According to MACE-MPA-0 (machine-learned potential), CdMg2Sb2 (space group P-3m1, no. 164) (remark: without LO-TO splitting) has a highest optical phonon frequency at Γ of 223 1/cm.
At the DFT-PBEsol level, lithium thiogallate (space group P-3m1, no. 164) (remark: without LO-TO splitting) shows a highest optical phonon frequency at Γ of 370 1/cm.
According to DFT-PBEsol, KAgTe (space group P4/nmm) (+1.5% uniaxial strain along [100], other dimensions held) (remark: without LO-TO splitting) has a highest optical phonon frequency at Γ of 131 1/cm.
At the DFT-PBE level, PbSnSTe (space group Pmmn) (+2.4% uniaxial strain along [001]) (remark: without LO-TO splitting) shows a highest optical phonon frequency at Γ of 162 1/cm.
At the rev-vdW-DF2 level, B2NP (space group P-6m2, no. 187) (remark: without LO-TO splitting) shows a highest optical phonon frequency at Γ of 1335 1/cm.
According to PET-OMat-S (machine-learned potential), Cs3KAg2Sb2 (space group Pm, no. 6) (remark: without LO-TO splitting) has a highest optical phonon frequency at Γ of 176 1/cm.
According to DFT-PBEsol, MgZn3O4 (space group Cm) (-2.4% biaxial strain in the (100) plane) (remark: without LO-TO splitting) has a highest optical phonon frequency at Γ of 563 1/cm.
According to DFT-r2SCAN, sulfur (space group P3221, no. 154) (remark: doubtful: it relaxed to a cell whose proportions differ from the given one's by over 8%; without LO-TO splitting) has a highest optical phonon frequency at Γ of 493 1/cm. In the lab, S (orthorhombic (rhombic), Fddd) shows a highest zone-centre phonon of 473 cm⁻¹ (polycrystal, 300 K, Raman-active Ag internal mode, Raman scattering).
At the MACE-MPA-0 (machine-learned potential) level, Pb2ZrRuO6 (space group I4mm) (remark: without LO-TO splitting) shows a highest optical phonon frequency at Γ of 742 1/cm.
At the PW91 level, L12 AuCu3 (space group Pm-3m, no. 221) (remark: without LO-TO splitting) shows a highest optical phonon frequency at Γ of 241 1/cm.
At the DFT-PBE level, ordered Hf0.25Zr0.75O2 (space group Pmm2, no. 25) (+3% biaxial strain in the (010) plane, other dimensions held) (remark: without LO-TO splitting) shows a highest optical phonon frequency at Γ of 664 1/cm.
At the DFT-PBEsol level, NbRu (space group P-6m2) (on the lattice of MoRu) (remark: without LO-TO splitting) shows a highest optical phonon frequency at Γ of 242 1/cm.